DFT results

Sr3Ca5Ni2S12 (R32); r²SCANh; computed minimum vertical band gap 1.036 eV
In4GaAs5 (I-4), on the lattice of In4GaP5; PET-OMat-S (machine-learned potential); G_Hill 24.61 GPa; Hill Young's modulus EH 67.41 GPa; elastic stiffness constant C11 113.0 GPa; elastic stiffness constant C12 69.58 GPa; elastic stiffness constant C13 76.11 GPa; elastic stiffness constant C33 105.4 GPa
Fe3Pt2Ni (C2/m), at 3 GPa; PBEsol; average volume per atom 12.5 Å³/atom
Cd3Zn2STe4 (Cm), at 2 GPa; r2SCAN; hole effective mass mh* harmonically averaged over directions 0.251 m_0